Calculated properties

[r2SCAN] full-Heusler Co2MnSi, arsenic-for-silicon substitution (As_Si), 1 in 8: average DOS within approximately ±0.4 eV of the Fermi level = 0.291 states/eV per atom, degree of spin polarisation around EF = 87.36 %, net magnetic moment of the simulation cell (spin only) = 41 Bohr magnetons, largest atomic spin magnetic moment = 3.224 Bohr magnetons
[r2SCAN+SOC] AlLa [Cmcm, no. 63], cadmium-for-aluminum substitution (Cd_Al) (4-fold site), 25% Cd: average DOS within approximately ±0.4 eV of the Fermi level = 0.641 states/eV per atom
[r2SCAN] InPt9Ta2 [P4/mmm, no. 123], neutral platinum vacancy (V_Pt) (site 2 of 4), 24-atom cell: average DOS within approximately ±0.4 eV of the Fermi level = 0.530 states/eV per atom
[LDA] Ti6Ge2Si [P31m, no. 157], neutral antisite titanium on the germanium sublattice (Ti_Ge), 54-atom cell: average DOS within approximately ±0.4 eV of the Fermi level = 0.806 states/eV per atom
[r2SCAN] Hg3Pd4 [Immm, no. 71]: average DOS within approximately ±0.4 eV of the Fermi level = 0.338 states/eV per atom, modulus of rigidity (Hill average) = 28.35 GPa, E_VRH = 79.44 GPa, polycrystalline Poisson's ratio ν (Hill average) = 0.401, speed of sound (longitudinal, polycrystalline) = 3.472 km s⁻¹, vt (polycrystal) = 1.411 km s⁻¹
[r2SCAN+SOC] Ta3Si5C8 [Pm, no. 6], antimony-for-silicon substitution (Sb_Si) (site 4 of 5), 1 in 10: average DOS within approximately ±0.4 eV of the Fermi level = 0.279 states/eV per atom
[PBEsol] ZrTa3Pt2Ge4 [Cm]: average DOS within approximately ±0.4 eV of the Fermi level = 0.389 states/eV per atom, modulus of rigidity (Hill average) = 38.77 GPa, E_VRH = 108.7 GPa, frequency of the highest optical mode at Γ in the computed cell = 293.1 cm^-1, polycrystalline Poisson's ratio ν (Hill average) = 0.402, speed of sound (longitudinal, polycrystalline) = 4.241 km s⁻¹
[HSE06] NiBa3O5 [I4/mcm, no. 140]: average DOS within approximately ±0.4 eV of the Fermi level = 0.111 states/eV per atom, degree of spin polarisation around EF = -36.83 %, largest atomic spin magnetic moment = 2.104 Bohr magnetons
[LDA] δ-Al3Ni2 [P-3m1], Sb substituting for Al (6-fold site), 1 in 18: average DOS within approximately ±0.4 eV of the Fermi level = 0.268 states/eV per atom
[LDA] Mo3ZrS7Te [P3m1, no. 156], neutral molybdenum vacancy (V_Mo) (site 3 of 3), 36-atom cell: average DOS within approximately ±0.4 eV of the Fermi level = 0.340 states/eV per atom
[HSEsol] In6Rh5 [Immm, no. 71]: average DOS within approximately ±0.4 eV of the Fermi level = 0.313 states/eV per atom
[HSE06] CrInO2 [R-3m, no. 166], magnesium-for-indium substitution (Mg_In), 1 in 7: average DOS within approximately ±0.4 eV of the Fermi level = 0.048 states/eV per atom, degree of spin polarisation around EF = 8.50 %, net magnetic moment of the simulation cell (spin only) = 20.59 Bohr magnetons, largest atomic spin magnetic moment = 2.630 Bohr magnetons
[PBEsol] W15Li [R-3m, no. 166], far pair: average DOS within approximately ±0.4 eV of the Fermi level = 0.475 states/eV per atom
[r2SCAN] Ni2Si3 [P63/mmc, no. 194], neutral nickel vacancy (V_Ni), 40-atom cell: average DOS within approximately ±0.4 eV of the Fermi level = 0.273 states/eV per atom
[OFR2] ordered Hf0.25Zr0.75Sb0.5As0.5 [P3m1, no. 156], zinc-for-arsenic substitution (Zn_As) (next to 6 Zr), 1 in 8: average DOS within approximately ±0.4 eV of the Fermi level = 0.434 states/eV per atom
[r2SCAN] kotulskite (PdTe), lithium-for-palladium substitution (Li_Pd), 1 in 16: average DOS within approximately ±0.4 eV of the Fermi level = 0.498 states/eV per atom
[optB88-vdW] ordered RuPdSb0.5As0.5 [P-4m2, no. 115]: average DOS within approximately ±0.4 eV of the Fermi level = 0.634 states/eV per atom
[PBEsol] La2Ir3ZnGe4 [C222], neutral La vacancy, 30-atom cell: average DOS within approximately ±0.4 eV of the Fermi level = 0.533 states/eV per atom
[SOGGA] Nb4TaSi3 [C2/c, no. 15], neutral niobium vacancy (V_Nb), 32-atom cell: average DOS within approximately ±0.4 eV of the Fermi level = 0.596 states/eV per atom
[r2SCAN+SOC] PtRhY [Imma, no. 74], neutral antisite yttrium on the platinum sublattice (Y_Pt), 36-atom cell: average DOS within approximately ±0.4 eV of the Fermi level = 0.679 states/eV per atom
[MVS] Pd7ZrAs2 [Fmmm, no. 69], gold-for-palladium substitution (Au_Pd) (12-fold site), 1 in 21: average DOS within approximately ±0.4 eV of the Fermi level = 0.438 states/eV per atom
[SCAN+rVV10] TiMnIr2Co2Al2 [P-4m2], neutral Co-on-Ti antisite, 32-atom cell: average DOS within approximately ±0.4 eV of the Fermi level = 0.261 states/eV per atom, degree of spin polarisation around EF = 53.63 %, net magnetic moment of the simulation cell (spin only) = 25 Bohr magnetons, largest atomic spin magnetic moment = 3.413 Bohr magnetons
[r2SCAN+rVV10] TiTa2NbCo8 [Pmm2], neutral Ti-on-Ta antisite (next to 12 Co, 2 Ta and 2 Ti), 24-atom cell (remark: doubtful): average DOS within approximately ±0.4 eV of the Fermi level = 1.077 states/eV per atom, degree of spin polarisation around EF = -4.05 %, net magnetic moment of the simulation cell (spin only) = 22.11 Bohr magnetons, largest atomic spin magnetic moment = 1.579 Bohr magnetons
[HSE06] Rb4Fe2S5 [P-1], neutral Rb vacancy (next to 6 S), 44-atom cell (remark: not the ground state): average DOS within approximately ±0.4 eV of the Fermi level = 0.105 states/eV per atom, degree of spin polarisation around EF = 91.11 %, net magnetic moment of the simulation cell (spin only) = 27 Bohr magnetons, largest atomic spin magnetic moment = 3.601 Bohr magnetons
[LDA] Ge8SiC [Imm2], neutral Ge vacancy (site 7 of 8), 50-atom cell: average DOS within approximately ±0.4 eV of the Fermi level = 0.117 states/eV per atom
[HSE06] AlCu6Co [Pmmm, no. 47], iron-for-cobalt substitution (Fe_Co), 1 in 4: average DOS within approximately ±0.4 eV of the Fermi level = 0.264 states/eV per atom, degree of spin polarisation around EF = -0.86 %, net magnetic moment of the simulation cell (spin only) = 1.357 Bohr magnetons, largest atomic spin magnetic moment = 3.498 Bohr magnetons
[HSE06] AlMn [P4/mmm, no. 123], nickel-for-manganese substitution (Ni_Mn), 25% Ni: average DOS within approximately ±0.4 eV of the Fermi level = 0.281 states/eV per atom, degree of spin polarisation around EF = -23.30 %, net magnetic moment of the simulation cell (spin only) = 10.46 Bohr magnetons, largest atomic spin magnetic moment = 3.754 Bohr magnetons
[r2SCAN] orthorhombic CaVO3 [Pnma], (100) surface, 8.0 Å film: average DOS within approximately ±0.4 eV of the Fermi level = 0.177 states/eV per atom, degree of spin polarisation around EF = 97.80 %, largest atomic spin magnetic moment = 1.261 Bohr magnetons
[r2SCAN+SOC] V3Ir [Fm-3m], neutral Ir vacancy, 32-atom cell: average DOS within approximately ±0.4 eV of the Fermi level = 0.699 states/eV per atom
[HSE06] ZnHf3O [Cmcm, no. 63], nickel-for-zinc substitution (Ni_Zn), 1 in 6: average DOS within approximately ±0.4 eV of the Fermi level = 0.448 states/eV per atom
[PBEsol] Y4AsSe3 [I4/mmm], S substituting for Se (site 1 of 2), 1 in 12: average DOS within approximately ±0.4 eV of the Fermi level = 0.409 states/eV per atom
[r2SCAN] Au2Ca [Imma, no. 74], neutral gold vacancy (V_Au), 24-atom cell: average DOS within approximately ±0.4 eV of the Fermi level = 0.315 states/eV per atom